DFT results

Compound, Space group, Functional, Result, lab value
monoclinic Fe(OH)3, #9, r²SCAN, formation enthalpy -1.24 eV atom⁻¹, Fe(OH)3 (amorphous): formation enthalpy = -196.7 kcal/mol (298 K)
2H-LiNbS2, #194, GGA-PBE, ρ_calc 4.27 g/cm^3; energy above the convex hull of competing phases -53 meV/atom; cohesive energy Ec 5.02 eV atom⁻¹, -
orthorhombic NbCrAs, #62, GGA-PBE, maximum local moment m_max 1.58 μB; magnetic polarization J 0.44 T; spin polarization ratio at the Fermi energy (absolute value) 23 %; magnetic energy difference ΔE = E_other − EFM (lowest-energy other order) 25 meV per magnetic atom, -
RhV2O6, P42/mnm, r²SCAN, net magnetization 0.11 μB per atom, -